Calculated properties

Task: estimate the HSE06 on r2SCAN geometries result for a Zn atom (bonded to 3 O and 1 H; to 4 O without the defect; 1.75 Å from the defect) at interstitial H (charge -1; as H on metal; nearest metals Zn at 1.7 Å, Zn at 1.8 Å, Zn at 2.9 Å, In at 3.0 Å and Ga at 3.6 Å) in a-InGaZnO4 (low density, 5.24 g/cc) (remark: such values missed their lab check; a learned potential made the glass; usually not the lowest form at this charge; includes a lasting rearrangement of the glass).
Answer: quadrupole coupling C_Q of ⁶⁷Zn 21.4 MHz